DFT results

Calculations on Cl on S's site next to Na on Zn's site in zinc-blende ZnS [F-43m] (charge 0, atom: S with 3 Zn at 2.28 Å and 1 Na at 2.56 Å, 2.6 Å from the defect) with DFT-r2SCAN yield a QTAIM atomic charge of S in the ground state of -1.02 e and a change in S Bader charge relative to the perfect crystal of -0.08 e. Calculations on an S atom (bonded to Ti of the surface) of adsorbed atomic S on bare TiN(100) (coverage 0.86 per nm²) with r2SCAN on r2SCAN+rVV10 geometries (remark: a bond of the surface opens) yield a Q_Bader of S (ground state) of -0.91 e, a q_Bader(S) with the core hole (hole charge included) of -0.62 e and a Bader electrons gained by the adsorbate upon core-hole creation (overestimates the charge transfer) of 0.71. With r2SCAN on r2SCAN+rVV10 geometries, we obtain for an S atom (bonded to 4 F, and to 2 Ru of the surface) of intact adsorbed SF4 on Ru(0001) surface with a 1/4 ML p(2×2) oxygen adlayer in hcp hollow sites (adsorbed at a surface density of 0.99 × 10¹⁴ per cm²) (remark: at best metastable, as a reacted form is lower; a bond of the surface opens) a Q_Bader of S (ground state) of 1.86 e, a q_Bader(S) with the core hole (hole charge included) of 1.28 e and a Bader electrons gained by the adsorbate upon core-hole creation (overestimates the charge transfer) of 1.01. Calculations on S_{i} migration in orthorhombic ZrSi2 [Cmcm, no. 63] (S sits on an Si site and kicks that Si out at equilibrium, highest saddle for migration in the (010) plane, coordination 4 Si, 3 Zr, off-site Si host atoms) with DFT-r2SCAN yield a q_Bader(S) of -1.17 e and a V_Bader(S) of 19.1 Å^3. With DFT-r2SCAN, we obtain for Al on Si's site next to S on O's site in α-quartz SiO2 [P3221] (charge +3, atom: S with 2 O at 1.60 to 1.78 Å, part of the defect) a QTAIM atomic charge of S in the ground state of 1.15 e.